Computed values

GaN(10-10) passivated with a single NH2 on every outermost Ga and a single H on every outermost N, etch step *Ga + *NH2 + HF(g) → *Ga-F + NH3(g) (HF turning NH2 into NH3), 0.99 nm² surface cell | r2SCAN+rVV10 (remark: the saddle covers only a later part of the step) | Ga-F distance at the transition state (a bond that the reaction forms) 2.43 Å | N-H distance at the transition state (a bond that the reaction forms) 1.02 Å | scissile F–H bond length in the transition structure 1.79 Å | scissile N–Ga bond length in the transition structure 2.04 Å